DFT results

According to DFT (PBE), Al$_2$LaO$_6$Y [I-42m] (-3% (001) biaxial strain) has a m$_e$* of 0.63 m₀.
According to WC, AsBiO$_4$ [Cmcm] has a m$_e$* of 0.49 m₀.
At the PBE+D3(BJ) level, ordered WSe$_{1.5}$S$_{0.5}$ [Cm] (-1.5% (100) biaxial strain) (remark: doubtful) shows a m$_e$* of 0.44 m₀.
At the r²SCAN+D3(BJ) level, H$_2$O$_3$S [P1] shows a m$_e$* of 1.45 m₀.
According to PBE+D3, AlInO$_3$ [R3c] has a m$_e$* of 0.31 m₀.
According to DFT (PBEsol), NaLiB2Cl8 [Amm2] has a m$_e$* of 0.48 m₀.
According to DFT (PBE), O$_7$TaY$_3$ [Cmmm] (remark: doubtful) has a m$_e$* of 0.87 m₀.
According to DFT (PBEsol), CdMg$_3$S$_3$Te [P3m1] (+2% biaxial strain parallel to (0001), zero out-of-plane strain) has a m$_e$* of 0.20 m₀.
At the DFT (PBE) level, HfO$_6$Sr$_2$Ti [Fm-3m] (+0.8% (111) biaxial strain) shows a m$_e$* of 0.66 m₀.
At the optB86b-vdW level, O$_8$ScSi$_2$Ta [I-4m2] (+2% uniaxial deformation along [001], cell otherwise fixed) shows a m$_e$* of 1.76 m₀.
At the DFT (PBEsol) level, GeO$_6$Si$_2$ [C222] (-1% (100) biaxial strain) shows a m$_e$* of 0.55 m₀.
According to DFT (PBE), ordered Sn$_{0.5}$Si$_{0.5}$O$_2$ [Cc] (ε_[100] = -1%, uniaxial) has a m$_e$* of 0.75 m₀.
According to DFT (PBE), MgZnB4C4 [P2/m] has a m$_e$* of 0.42 m₀.
According to DFT (PBE), F$_3$Sb [Pnma] has a m$_e$* of 3.25 m₀.
At the DFT (PBEsol) level, GeSi$_{13}$ [Cm] (-1.5% (001) biaxial strain) (remark: doubtful: the gap is so narrow that the bands may be inverted) shows a m$_e$* of 0.26 m₀.
According to DFT (PBE), AgAl5S8 [F-43m] (at 9 GPa) has a m$_e$* of 0.27 m₀.
According to DFT (PBEsol), BaSc2ZrO6 [P4/mmm] (on the lattice of BaAl2ZrO6) has a m$_e$* of 0.56 m₀.
At the GFN1-xTB (tight binding) level, B$_6$N$_5$Sb [P-62m] (remark: doubtful: the gap is so narrow that the bands may be inverted) shows a m$_e$* of 0.21 m₀.
At the DFT-LDA level, Ba$_2$O$_6$SnTi [P4/mmm] (at the lattice parameters of Sr$_2$TiSnO$_6$) (remark: doubtful) shows a m$_e$* of 0.60 m₀.
At the SCAN level, LaNO$_2$Zr [I2$_1$2$_1$2$_1$] (at the lattice parameters of LaTiNO$_2$) shows a m$_e$* of 0.62 m₀.
According to rev-vdW-DF2, Ba$_2$O$_6$TiZr [Amm2] (-1.5% (001) biaxial strain) has a m$_e$* of 0.64 m₀.
According to rev-vdW-DF2, GeMgO$_2$ [C2/m] (at a pressure of 5 GPa) (remark: doubtful: the k-points may have missed a band edge, or a crossing of bands) has a m$_e$* of 0.54 m₀.
At the rev-vdW-DF2 level, Ge$_2$SbScTe$_5$ [P3m1] (remark: doubtful) shows a m$_e$* of 0.26 m₀.
According to DFT (PBEsol), Hf$_3$O$_8$Sn [Pmm2] (ε_[100] = -1%, uniaxial) has a m$_e$* of 0.44 m₀.
According to DFT (r2SCAN), Mg$_4$O$_8$SiZr [C2/m] has a m$_e$* of 0.50 m₀.
According to BLYP, CsPt$_2$Te$_3$ [R-3m] has a m$_e$* of 0.32 m₀.
At the DFT (PBE) level, KLiNb$_2$O$_6$ [R3m] (R3m atomic arrangement with 70% mixed pairs) shows a m$_e$* of 2.36 m₀.
According to DFT (PBE), Ba2SrSn3O9 [P-3m1] has a m$_e$* of 0.14 m₀.
At the PBE+D3(BJ) level, MoSSe [P-6m2] shows a m$_e$* of 0.65 m₀.
At the DFT (PBEsol) level, LuO$_3$Y [R-3c] shows a m$_e$* of 0.46 m₀.
At the DFT-LDA level, InO$_3$P [R3m] shows a m$_e$* of 0.17 m₀.
At the DFT (PBE) level, ordered Ga$_{0.5}$Al$_{0.5}$N [P3m1] (+4.5% (0001) biaxial strain) shows a m$_e$* of 0.22 m₀.